Calculations on In2Se5 (space group No. 15) with r2SCAN+rVV10 shifted to the HSE06 gap yield a n(589 nm) nearly ⊥ bc of 3.12, a refractive index n along [010] at λ = 589 nm of 3.25 and a refractive index n for 589 nm light polarised at 8° to the c axis of 3.35.

With r2SCAN+rVV10 shifted to the HSE06 gap, we obtain for ZrF4·3H2O (space group No. 14) a n(589 nm) nearly ⊥ bc of 1.49, a refractive index n along [010] at λ = 589 nm of 1.52 and a refractive index n for 589 nm light polarised at 9° to the c axis of 1.55.